{"compound": "ZrNi4P2", "space_group": "P42/mnm", "method": "r2SCAN", "resistivity ρ at 300 K [μΩ·cm]": 43.0}
{"compound": "CuMoTeO6", "space_group": "P2_12_12", "method": "r²SCAN+rVV10", "mean phonon frequency ⟨ω⟩ for Cu atoms [cm^-1]": 198, "mean phonon frequency ⟨ω⟩ for Mo atoms [cm^-1]": 279, "mean phonon frequency ⟨ω⟩ for Te atoms [cm^-1]": 177, "mean phonon frequency ⟨ω⟩ for O atoms [cm^-1]": 433}
{"compound": "tetragonal ZnP2", "method": "r2SCAN", "remark": "signs depend on the cell's orientation", "Pockels coefficient r41 [pm/V]": 0.02}
{"compound": "Cd2Sn2SbP3", "space_group": "C2", "system": "electrons", "method": "r²SCAN + SOC", "remark": "The undoped crystal's own electrons and holes change the coefficient by 10 μV/K or more up to 10¹⁸ per cm³ at 900 K, and the second set's often at heavier doping and lower temperature too. Those values hang on the gap, and on giving electrons and holes the same relaxation time. r2SCAN usually makes a gap too narrow. HSE06 gives these bands a gap of 0.79 eV", "highest power factor normalised by the relaxation time at 300 K with a Seebeck coefficient of magnitude no less than 100 microvolts per K [×10¹⁰ W/(m K² s)]": 0.84, "highest power factor normalised by the relaxation time at 600 K with a Seebeck coefficient of magnitude no less than 100 microvolts per K [×10¹⁰ W/(m K² s)]": 2.4}
{"compound": "Na2UO4", "space_group": "Pbam", "method": "r2SCAN", "static dielectric constant κ": 10.3}
{"compound": "BaSrMgP2", "space_group": "Cmc21", "method": "HSE06 + SOC", "Seebeck coefficient at zero doping and T = 900 K [μV/K]": -395}
{"compound": "CsLiSO3·2H2O", "space_group": "Cm", "system": "holes", "method": "r²SCAN + SOC", "Seebeck coefficient α for a doping density of 1e+18/cm³ at 300 K [μV/K]": 735, "Seebeck coefficient α for a doping density of 1e+19/cm³ at 300 K [μV/K]": 536, "Seebeck coefficient α for a doping density of 1e+20/cm³ at 300 K [μV/K]": 340, "Seebeck coefficient α for a doping density of 1e+21/cm³ at 300 K [μV/K]": 152}
{"compound": "CaAgAs", "space_group": "P-62m", "method": "r2SCAN", "dω/dP of the highest-frequency phonon [cm-1/GPa]": 4.5, "Gruneisen parameter of the highest phonon mode": 1.25, "minimum phonon Gruneisen parameter with a low-frequency cutoff of 50 cm-1": 1.1, "incompressibility [GPa]": 67}